Calculated properties

Calculations on the reaction Sc(Me-amd)Cp2(g) + 1/3 Si3H8(g) → ScSi(s) + 2 CpH(g) + C2H4(g) + 2 HCN(g) + 11/6 H2(g) (Me-amd: N,N'-dimethylacetamidinate) with CCSD(T) with measured sublimation enthalpies and rev-vdW-DF2's formation energy of the solid yield a reaction enthalpy at 298 K of 5.57 eV. With RPBE, we obtain for the N-terminated rock-salt TaN(111) / C11b MoSi2(110) junction (bottom-to-top order, 7:3 surface-cell match, maximum strain 2.6%, 19° twist between close-packed rows of successive crystals) (remark: the same calculation in r2SCAN missed its lab check; an idealized interface; a layer is distorted or partly rebuilt; counted to the lower form of the bare face) an adhesion work W_a of MoSi2 on underlying TaN of 1.33 J m-2. With r2SCAN+rVV10, we obtain for a substrate-free HfO2 film 6 cation layers thick, cut parallel to the (-111) plane of the monoclinic P21/c crystal (Hf-site Lu doping at mid-thickness, 2 Lu and 1 vacant O site per 44 Å² of film, uncapped) (remark: not checked against measurements) a mean Δ bond vector, doped vs undoped, cation layer 1 from the surface, symmetrized over both faces of 0.05 Å, a mean Δ bond vector, doped vs undoped, cation layer 2 from the surface, symmetrized over both faces of 0.07 Å and a mean Δ bond vector, doped vs undoped, cation layer 3 from the surface, symmetrized over both faces of 0.28 Å. Calculations on Li and Hf co-doped wurtzite GaN (12.5% and 25% of cation sites, respectively) (no applied stress, one quasirandom Ga30Hf12Li6N48 supercell, single-domain homogeneous reversal by way of the h-BN-type structure) with LDA (remark: the same calculation in r2SCAN+rVV10 missed its lab check; real films switch at far lower fields) yield an intrinsic coercive field from the maximum slope of the switching path, forward of 12.8 MV/cm and a backward intrinsic coercive field (maximum-slope estimate from the switching path) of 13.5 MV/cm.